Calculated properties

## Ti8Si5Ge3 (P2/m), neutral Si vacancy (site 4 of 4), 32-atom cell, from the pure elements
DFT-PBE results
remark: doubtful: it includes the strain energy of another functional's geometry
E_form: 1.92 eV

## Ge2PbC3 (No. 156), neutral Cu at an interstitial site, pure-element reservoirs, 24-atom supercell
PET-OMat-S (machine-learned potential) results
E_form: 2.96 eV